Relaxed structures from a DFT study of Co on Bi's site in BiSbTe3 (P2/m)

They can include metastable forms and reference structures, such as a clean host or a free molecule. Learned potentials proposed many of the starting structures, and made any amorphous part.

A periodic cell (Bi9CoSb10Te30, charge -2, net moment 2 μB), relaxed in DD-RSH-CAM with forces of up to 0.14 eV/Å left:
50
Lattice="-7.5259 8.6777 0.0044 5.0161 4.3389 10.3884 2.5098 8.6777 -10.3928" pbc="T T T"
Sb 1.358 10.848 -8.409
Bi -2.499 13.097 -8.344
Te -3.716 15.363 -6.833
Te 0.145 8.677 -6.722
Te 0.107 13.025 -6.698
Te -1.213 6.504 -3.738
Te 2.422 8.681 -3.706
Te -1.226 10.839 -3.748
Te -5.126 13.029 -3.684
Te 2.435 12.985 -3.69
Te -1.214 15.14 -3.717
Sb 1.242 6.497 -2.005
Bi -2.529 8.679 -2.014
Sb 1.28 10.836 -1.997
Sb -6.326 10.865 -1.985
Bi -2.551 12.931 -1.959
Bi 5.091 13.008 -1.953
Sb 1.263 15.115 -1.982
Bi -2.484 17.299 -2.026
Te 0.012 4.33 -0.051
Te -3.835 6.6 0.038
Te -7.462 8.677 0.027
Te 0 8.67 -0.005
Te -3.801 10.769 0.047
Te 3.735 10.834 -0.016
Te 0.021 13.024 -0.029
Te -3.755 15.19 -0.011
Te 3.747 15.173 -0.032
Te 0.005 17.332 -0.003
Bi 2.46 4.297 2.046
Sb -1.308 6.571 2.007
Co -4.985 8.698 2.05
Bi 2.494 8.683 2.047
Sb -1.311 10.8 1.99
Sb 6.381 10.884 1.983
Bi 2.514 13.022 2.018
Sb -1.237 15.198 1.987
Te -2.587 8.679 3.513
Te 1.289 2.019 3.576
Te 5.14 8.666 3.674
Te 1.205 10.844 3.746
Te -2.441 12.965 3.685
Te 1.201 15.2 3.743
Te 1.167 6.503 3.752
Te -3.704 10.836 6.643
Te 3.788 6.526 6.667
Te -0.103 8.689 6.693
Te -0.102 13.022 6.69
Bi 2.435 8.727 8.418
Sb -1.257 10.834 8.364

A periodic cell (Bi9CoSb10Te30, charge -2, net moment 2 μB), relaxed in DD-RSH-CAM:
50
Lattice="-7.5259 8.6777 0.0044 5.0161 4.3389 10.3884 2.5098 8.6777 -10.3928" pbc="T T T"
Sb 1.321 10.843 -8.436
Bi -2.493 13.063 -8.369
Te -3.705 15.358 -6.842
Te 0.116 8.658 -6.74
Te 0.111 12.993 -6.73
Te -1.208 6.505 -3.736
Te 2.439 8.704 -3.685
Te -1.207 10.841 -3.744
Te -5.115 13.048 -3.666
Te 2.457 13.016 -3.667
Te -1.218 15.127 -3.701
Sb 1.236 6.493 -1.993
Bi -2.517 8.678 -2.018
Sb 1.27 10.821 -1.993
Sb -6.316 10.854 -1.974
Bi -2.53 12.956 -1.976
Bi 5.056 12.994 -1.966
Sb 1.255 15.134 -1.962
Bi -2.493 17.318 -2.016
Te 0.005 4.337 -0.036
Te -7.439 8.689 0.047
Te 0.003 8.671 -0.002
Te 3.747 10.835 -0.001
Te 0.014 13.007 -0.018
Te -3.766 15.176 -0.001
Te 3.757 15.183 -0.011
Te 0.007 17.337 0.009
Te -3.836 6.612 0.059
Te -3.828 10.742 0.074
Bi 2.496 4.323 2.026
Sb -1.281 6.534 1.963
Co -5.001 8.692 2.019
Bi 2.498 8.682 2.044
Sb -1.291 10.834 1.965
Sb 6.343 10.892 1.957
Bi 2.507 13.018 2.026
Sb -1.236 15.207 1.984
Te -2.594 8.66 3.493
Te 1.291 2.028 3.561
Te 1.163 6.497 3.736
Te 5.135 8.662 3.654
Te 1.186 10.837 3.735
Te -2.435 12.97 3.672
Te 1.203 15.204 3.739
Te 3.784 6.527 6.683
Te -0.115 8.7 6.73
Te -3.705 10.833 6.657
Te -0.103 13.029 6.707
Bi 2.465 8.713 8.4
Sb -1.267 10.842 8.389

A periodic cell (Bi9CoSb10Te30, net moment 2 μB), relaxed in DD-RSH-CAM:
50
Lattice="-7.5259 8.6777 0.0044 5.0161 4.3389 10.3884 2.5098 8.6777 -10.3928" pbc="T T T"
Sb 1.332 10.846 -8.412
Bi -2.503 13.076 -8.346
Te -3.722 15.359 -6.842
Te 0.127 8.678 -6.72
Te 0.107 13.01 -6.691
Te -1.204 6.515 -3.761
Te -1.227 10.843 -3.764
Te 2.419 8.683 -3.702
Te -5.121 13.028 -3.679
Te 2.428 12.991 -3.703
Te -1.234 15.141 -3.724
Sb 1.245 6.5 -1.999
Bi -2.51 8.67 -2.036
Sb 1.255 10.823 -2.004
Sb -6.302 10.861 -1.979
Bi -2.519 12.974 -2.01
Bi 5.057 12.993 -2.003
Sb 1.26 15.121 -1.98
Bi -2.498 17.325 -2.018
Te 0.012 4.329 -0.043
Te -7.485 8.674 0.023
Te 0 8.674 0
Te 3.733 10.84 -0.021
Te 0.01 13.02 -0.011
Te -3.759 15.188 -0.001
Te 3.739 15.173 -0.041
Te 0.007 17.337 0.004
Te -3.85 6.631 0.107
Te -3.828 10.736 0.092
Co -4.969 8.681 1.921
Bi 2.478 4.3 2.032
Sb -1.275 6.557 2.042
Sb -1.272 10.828 2.037
Sb 6.346 10.886 1.973
Bi 2.499 13.037 2.04
Sb -1.237 15.207 2.008
Bi 2.492 8.679 2.066
Te -2.569 8.672 3.546
Te 1.297 1.997 3.558
Te 5.132 8.679 3.685
Te -2.445 12.979 3.705
Te 1.187 6.487 3.781
Te 1.201 10.841 3.778
Te 1.201 15.197 3.767
Te 3.79 6.537 6.643
Te -3.697 10.834 6.628
Te -0.095 8.686 6.697
Te -0.098 13.028 6.688
Bi 2.488 8.688 8.353
Sb -1.259 10.838 8.364

A periodic cell (Bi9CoSb10Te30, charge -1, net moment 1 μB), relaxed in DD-RSH-CAM:
50
Lattice="-7.5259 8.6777 0.0044 5.0161 4.3389 10.3884 2.5098 8.6777 -10.3928" pbc="T T T"
Sb 1.35 10.834 -8.436
Bi -2.487 13.092 -8.364
Te -3.682 15.43 -6.903
Te 0.128 8.679 -6.736
Te 0.118 13 -6.707
Te -1.205 6.509 -3.752
Te -1.234 10.838 -3.755
Te 2.415 8.682 -3.687
Te -5.114 13.045 -3.673
Te 2.421 12.989 -3.694
Te -1.239 15.136 -3.702
Sb 1.241 6.506 -1.989
Bi -2.514 8.671 -2.035
Sb 1.252 10.834 -1.995
Sb -6.303 10.868 -1.979
Bi -2.518 12.972 -2.003
Bi 5.055 12.986 -1.993
Sb 1.259 15.129 -1.966
Bi -2.505 17.323 -2.003
Te 0.004 4.33 -0.049
Te -7.492 8.672 -0.005
Te -0.003 8.676 0.003
Te 3.731 10.848 -0.019
Te 0.006 13.018 -0.014
Te -3.762 15.181 0.002
Te 3.745 15.185 -0.037
Te 0.006 17.332 0
Te -3.872 6.666 0.105
Te -3.842 10.701 0.1
Co -4.971 8.673 1.838
Bi 2.488 4.293 2.016
Sb -1.28 6.561 2.025
Sb -1.275 10.816 2.026
Sb 6.355 10.896 1.958
Bi 2.497 13.042 2.031
Sb -1.228 15.21 1.999
Bi 2.493 8.677 2.054
Te 1.352 1.931 3.491
Te -2.582 8.676 3.527
Te 5.142 8.687 3.669
Te -2.443 12.978 3.69
Te 1.184 6.486 3.762
Te 1.206 10.845 3.76
Te 1.203 15.215 3.754
Te -3.715 10.825 6.642
Te 3.783 6.535 6.651
Te -0.109 8.676 6.699
Te -0.104 13.022 6.693
Bi 2.485 8.68 8.344
Sb -1.266 10.838 8.366

A periodic cell (Bi9CoSb10Te30, charge -1, net moment 3 μB), relaxed in DD-RSH-CAM:
50
Lattice="-7.5259 8.6777 0.0044 5.0161 4.3389 10.3884 2.5098 8.6777 -10.3928" pbc="T T T"
Sb 1.349 10.839 -8.426
Bi -2.489 13.094 -8.362
Te -3.707 15.393 -6.864
Te 0.119 8.677 -6.742
Te 0.111 13.002 -6.71
Te -1.206 6.507 -3.755
Te -1.233 10.843 -3.759
Te 2.418 8.685 -3.691
Te -5.112 13.041 -3.675
Te 2.427 12.989 -3.693
Te -1.235 15.13 -3.704
Sb 1.242 6.506 -1.992
Bi -2.511 8.672 -2.036
Sb 1.251 10.835 -1.998
Sb -6.302 10.868 -1.984
Bi -2.516 12.975 -2.007
Bi 5.048 12.989 -1.995
Sb 1.26 15.13 -1.968
Bi -2.502 17.319 -2.008
Te 0.006 4.329 -0.048
Te -7.485 8.672 0.006
Te -0.001 8.674 0.002
Te 3.732 10.847 -0.016
Te 0.011 13.019 -0.016
Te -3.76 15.181 0.003
Te 3.746 15.184 -0.03
Te 0.005 17.331 0.004
Te -3.858 6.632 0.075
Te -3.825 10.731 0.079
Co -4.972 8.67 1.852
Bi 2.486 4.292 2.021
Sb -1.284 6.556 2.018
Sb -1.274 10.824 2.016
Sb 6.353 10.893 1.964
Bi 2.495 13.043 2.031
Sb -1.225 15.208 1.999
Bi 2.493 8.677 2.052
Te 1.326 1.97 3.531
Te -2.583 8.682 3.536
Te 5.137 8.683 3.664
Te -2.444 12.978 3.682
Te 1.207 15.216 3.746
Te 1.183 6.493 3.75
Te 1.206 10.845 3.753
Te -3.711 10.827 6.647
Te 3.781 6.532 6.657
Te -0.106 8.677 6.698
Te -0.1 13.021 6.691
Bi 2.488 8.676 8.344
Sb -1.263 10.835 8.364
